Calculated properties

C on N's site with added H near the interface of Si3N4 on the polar faces of GaN, distance from interface 1 3.9 Å, within GaN, (0001) Ga-face in contact with Si3N4; HSE06 hybrid DFT (remark: one site in one model; not checked against measurements); binding energy (positive if bound) relative to a free H atom (charge 0 before and after) 3.35 eV; binding energy (positive if bound) relative to a free H atom (Fermi level at the VBM of GaN) 3.35 eV; binding energy (positive if bound) relative to a free H atom (Fermi level at mid-gap of GaN) 2.65 eV; binding energy (positive if bound) relative to a free H atom (Fermi level at the CBM of GaN) 1.04 eV